Simulation summary

Q: What does r²SCAN give for orthorhombic Ti2Co2Al [No. 71]?
A: The a is 4.052 Å, the unit-cell edge length b is 4.998 Å, the c-axis lattice parameter is 6.715 Å, the mass per unit volume is 5.876 g/cm3 and the mean nearest-neighbour distance is 2.368 Å.

Task: estimate the PBEsol+D3 result for C5H6N2S5 [P-1].
Answer: m_h* (harmonic average over directions) 3.255 m₀

Q: What does PET-OMat-S (machine-learned potential) give for tetragonal WRhNiAg [No. 99]?
A: The bulk modulus is 192 GPa.

Task: estimate the GGA-PBEsol result for orthorhombic TiWO5 [No. 38] (-2% biaxial strain in the (010) plane).
Answer: density of electronic states g(E) within roughly 0.2 eV on either side of the Fermi level 0.098 states/eV per atom, E_strain 16.45 meV/atom and half-trace of the in-plane stress tensor (compression negative) -10.07 GPa

Q: What does rMS-RPBEl give for NbMo11 [Immm]?
A: The density of electronic states g(E) within roughly 0.4 eV on either side of the Fermi level is 0.570 states/eV per atom.

Task: estimate the HSE result for CaZn2Bi2 [P-3m1] (remark: doubtful: it includes the strain energy of another functional's geometry).
Answer: formation enthalpy -0.37 eV per atom

Q: What does SG4 give for monoclinic Ga2Al3O8 [No. 12] (-0.5% uniaxial strain along [100])?
A: The density of electronic states g(E) within roughly 0.4 eV on either side of the Fermi level is 0.389 states/eV per atom.

Task: estimate the DFT-LDA result for Hf3Sn2 [P4/mbm].
Answer: density of electronic states g(E) within roughly 0.2 eV on either side of the Fermi level 0.769 states/eV per atom

Task: estimate the MACE-MPA-0 (machine-learned potential) result for Sn3PbO8 [Pm] (-1% biaxial strain in the (001) plane) (remark: doubtful: it relaxed to a cell whose proportions differ from the given one's by over 8%).
Answer: atomic volume 13.2 Å³ per atom

Task: estimate the r²SCAN result for Mg3Cd2ZnTe6 [P-4m2].
Answer: calculated min. direct gap 2.002 eV

Task: estimate the GGA-PBEsol result for cubic Cs2InBiBr6 [No. 225] (-1% biaxial strain in the (001) plane).
Answer: calculated min. direct gap 0.152 eV

Task: estimate the r²SCAN result for TaNbInC [P-3m1].
Answer: elastic stiffness coefficient c33 295.9 GPa, elastic stiffness coefficient c44 115.8 GPa, Poisson's ratio (Voigt–Reuss–Hill average) 0.248, polycrystalline longitudinal elastic wave velocity v_l 5.472 km s⁻¹, speed of sound (shear waves, polycrystal) 3.167 km s⁻¹ and Θ_D (elastic) 418.2 K